DFT results

YCuTe2 (P2/m, no. 10), V_Cu (q = 0); r²SCAN; change of the net moment by a vacancy: 0.00 μB
CuIn3P2Te2 (Cmm2, no. 35), V_Cu (q = 0); r²SCAN; change of the net moment by a vacancy: 0.00 μB